Crystal; System; Method; Remark; Transition level above valence band of 4H-SiC (+2/+1) [eV]
C dangling bond (backed by three Si, a C adatom over a second-layer C) with added H near the interface of nitrided SiO2 on the polar faces of 4H-SiC; 0.4 Å from interface 1 on the nitrided amorphous SiO2 side, Si face (0001) of 4H-SiC; HSE06; "one site in one model; a lower structure may be missing; the defect moves or rebonds away from this site; a nearby site is lower; a lower state of another sort isn't counted; this method missed its lab check"; 0.09